{"formula": "tetragonal germanium dioxide", "case": "(As_Ge + As_Ge) complex, charge +1, spin 1/2, about C2v symmetry, nucleus: Ge with 6 O at 1.86 to 1.91 Å, 3.44 Å from the atom with the most spin, mean of 2 alike", "xc": "PBEsol on HSE06 geometries", "remark": "this charge is never the stable one", "⁷³Ge quadrupolar coupling constant [MHz]": 15.8, "local spin population from Voronoi analysis [electrons]": 0.007}